Task: estimate the DFT-HSE06 result for O on As's site in zinc-blende AlAs (F-43m).
Answer: nearest-neighbour O–Al distance, charge state +1 1.94 Å, off-center displacement of O (charge state +1) 0.56 Å, nearest-neighbour O–Al distance, charge state 0 1.92 Å, off-center displacement of O (charge state 0) 0.63 Å, nearest-neighbour O–Al distance, charge state -1 1.85 Å and off-center displacement of O (charge state -1) 0.83 Å

Task: estimate the DD-RSH-CAM result for a substitutional O impurity at the N site in ScAl$_{7}$N$_{8}$ (Cm) (ordered alloy, Wyckoff position 2a, neighbors: 3 Al + 1 Sc, mean distance 1.92 Å).
Answer: nearest-neighbour O–Al distance, charge state +1 1.92 Å, off-center displacement of O (charge state +1) 0.05 Å, nearest-neighbour O–Al distance, charge state 0 1.83 Å, off-center displacement of O (charge state 0) 0.22 Å, nearest-neighbour O–Al distance, charge state -1 1.74 Å and off-center displacement of O (charge state -1) 0.96 Å

Task: estimate the DD-RSH-CAM result for a substitutional O impurity at the P site in zinc-blende AlP.
Answer: nearest-neighbour O–Al distance, charge state +1 1.94 Å, off-center displacement of O (charge state +1) 0.50 Å, nearest-neighbour O–Al distance, charge state 0 1.90 Å, off-center displacement of O (charge state 0) 0.60 Å, nearest-neighbour O–Al distance, charge state -1 1.83 Å and off-center displacement of O (charge state -1) 0.80 Å